{"formula": "monoclinic CdGeH2O4", "sg": "#6", "xc": "PBE+D3(BJ)", "theoretical E_g (direct) [eV]": 1.470}